MnTiO₄ (I4₁md) by DFT-r2SCAN -> shear modulus 120 GPa, Young's modulus 309 GPa